Calculated properties

Calculations on N on the O site next to Cu in an interstitial position in alpha-alumina (#167) (charge +1, spin 1/2, about C1 symmetry, nucleus: Al with 5 O at 1.87 to 1.98 Å and 1 N at 1.99 Å, 3.6 Å from the atom with the most spin) with PBEsol on HSE06 geometries yield a quadrupole coupling constant C_Q(²⁷Al) of -4.27 MHz and a Voronoi atomic spin population ρ of 0.011 electrons.
Calculations on Fe on the Al site in 2H-aluminum nitride (charge +1, spin 2, about C3v symmetry, nucleus: Al with 4 N at 1.88 to 1.94 Å, 3.06 Å from the atom with the most spin, mean of 3 alike) with HSE06 yield a quadrupole coupling constant C_Q(²⁷Al) of 6.13 MHz, an asymmetry parameter η of 0.14, a Voronoi atomic spin population ρ of 0.004 electrons, an atomic s spin population ρ_s (PAW sphere) of 0.001 electrons and an atomic d spin population ρ_d (PAW sphere) of 0.001 electrons.